compound, space group, method, remark, lattice constant a [Å], lattice constant b [Å], lattice constant c [Å]
Cu4ZnGe, P-1, DFT-PBEsol, "doubtful: the k-mesh, or the interpolation on it, may be too coarse", 2.709, 4.484, 6.740